First-principles data

When a Zn atom (bonded to 4 O; 3.72 Å from the defect) at an O vacancy holding one H (charge +1; as H on metal; the missing O was bonded to 2 In and 2 Zn; nearest metals In at 2.0 Å, Zn at 2.2 Å, Zn at 2.2 Å, In at 2.6 Å and Zn at 3.2 Å) in amorphous InGaZnO4 is calculated with DFT-r2SCAN (remark: not checked against measurements; a learned potential made the glass; without the cell's charged background, about 0.2 eV higher per unit of positive charge; with the core hole its sign may differ), the initial-state Zn 1s core-level shift (CLS) from the mean Zn binding energy in the defect-free film is 0.15 eV and the initial-state zinc 1s core-electron binding energy minus that of the same atom without the defect is 0.10 eV.